DFT results

Compound  Symmetry  Case  experimental value  Method  Remark  Result
HgP4(010)  P21/c, #14  10.4 Å film  -  PBE0@PBE  -  computed band gap 1.75 eV
InN(110)  F-43m, #216  5.4 Å film  -  PBE  -  E_vac − E_VBM 5.14 eV
Ta2WMoAl12  Pmmm  neutral O interstitial, 32-atom cell  -  PBEsol  doubtful  density of states within about 0.4 eV of the Fermi energy 0.365 states/eV per atom
ordered ZnS0.6Se0.4(100)  C2, #5  17.3 Å film  -  r2SCAN+D3(BJ)  doubtful: it includes the strain energy of another functional's geometry  surface formation energy 1.09 J m-2
zinc-blende MgO  -  -  -  PBEsol  -  highest Γ-point phonon frequency of the simulation cell 520.6 1/cm
ordered Ga0.25Al0.75As  Cc, #9  -  -  PBEsol  -  direction-averaged hole mass m_h (harmonic mean) 0.190 m_0
MoPt2-type VNi2(001)  -  7.5 Å film  -  WC  -  density of states within about 0.2 eV of the Fermi energy 1.409 states/eV per atom
chalcopyrite AgInTe2  -  -  smallest direct gap = 1.12 eV (300 K, absorption)  r²SCAN  -  computed minimum direct band gap 0.531 eV
GeSc2Sb2Te7  P3m1, #156  iodine-on-tellurium substitution (site 3 of 7), 1 in 21  -  rVV10  -  energy of substitution -0.35 eV
ordered Ge0.25Si0.75O2  Cmmm, #65  phosphorus-on-oxygen substitution (site 1 of 3), 1 in 16  -  PBEsol  -  net spin magnetization integrated over the cell 1 μ_B; maximum site-projected spin moment 0.335 μ_B
Cs4Si2As3P  Cm, #8  -  -  PBEsol  -  calculated density 4.099 g/cm³; mean nearest-neighbour (NN) spacing 2.814 Å; a 16.05 Å; b lattice parameter 6.349 Å; lattice constant c 7.511 Å; angle between the a and c axes of the conventional cell 116.7 deg
ordered Hf0.5Zr0.5C(110)  P4/mmm, #123  4.6 Å film  -  r²SCAN  doubtful: it includes the strain energy of another functional's geometry  surface formation energy 1.83 J m-2
Ti2CrN3  Immm  -  -  r²SCAN  -  formation energy -1.55 eV per atom
SnGeSi2O8  P-1, #2  -  -  PBEsol  -  calculated density 5.628 g/cm³; mean nearest-neighbour (NN) spacing 1.810 Å; a 4.426 Å; b lattice parameter 5.207 Å; lattice constant c 5.208 Å; average bond length from Ge to its 6 closest atoms 1.905 Å
Nb2Cr2CN  P4mm, #99  cobalt-on-chromium substitution (next to 1 N), 1 in 8  -  PET-OMat-S (machine-learned potential)  -  energy of substitution 0.46 eV
W2MoVS8  Pmm2, #25  neutral sulfur-on-tungsten antisite defect (site 1 of 2), 24-atom cell, from the pure elements  -  PBE+D3(BJ)  -  defect formation energy 5.70 eV
In2GaP3  P3m1  -  -  rSCAN  -  computed largest gap near E_F 0.976 eV; computed occupied-unoccupied gap 0.976 eV
sudburyite (PdSb)  -  (10-10) slab, 7.2 Å film  -  PBE  -  workfunction 4.64 eV
FeSeS  Pmn21  (100) surface, 6.9 Å film  -  PBEsol  doubtful  workfunction 5.00 eV
pyrargyrite (Ag3SbS3)  -  neutral antimony vacancy defect, 28-atom cell  -  PBE  -  average outward breathing displacement of the defect's nearest neighbours -0.038 Å; maximum host-atom displacement 0.430 Å
Pt2Rh(0001)  P-3m1, #164  6.8 Å film  -  PBE  -  workfunction 5.61 eV
Si3C  P-4m2  -  -  PBEsol  -  a 3.414 Å; lattice constant c 5.013 Å; calculated density 2.736 g/cm³; mean nearest-neighbour (NN) spacing 2.053 Å; average bond length from Si to its 2 closest atoms 2.078 Å
Cu3SbSe4  I-42m  Si substituting for Sb, 1 in 4  -  SCAN  -  density of states within about 0.4 eV of the Fermi energy 0.379 states/eV per atom
AgCuS2  P21/c  (010) surface, 9.5 Å film  -  PBE  -  mean nearest-neighbour (NN) spacing 2.292 Å; distance between the top and bottom atomic planes of the slab 7.692 Å; shortest interatomic distance d_min 2.183 Å
NbAs2  C2/m  (100) surface, 8.1 Å film  -  PBEsol  -  workfunction 4.62 eV
ZnPb  Pm-3m, #221  -  -  PBE  -  a 3.660 Å; calculated density 9.231 g/cm³; mean nearest-neighbour (NN) spacing 3.170 Å; shortest interatomic distance d_min 3.170 Å
BaMgC2O6(11-20)  R-3m, #166  5.0 Å film  -  PBEsol  -  surface formation energy 0.79 J m-2
Fe2Co3Ga  P4/mmm, #123  -  -  PBE  -  net magnetization 1.63 μB/atom
Mo3S4Se2  Cm, #8  2D sheet, 1 layer  -  PBE+D3(BJ)  -  E_vac − E_VBM 5.64 eV
Ga2AlPAs2(100)  I-4m2, #119  5.9 Å film  -  r²SCAN  -  computed minimum direct band gap 0.923 eV
In12P6As3BiSb2  P1, #1  -  -  PBEsol  -  ΔH_mix relative to In4P2AsSb (Cm) and In4P2AsBi (Cm) 0.329 meV/atom
FeNiB2  P21/m  (010) surface, 4.5 Å film  -  PBE  doubtful  workfunction 5.01 eV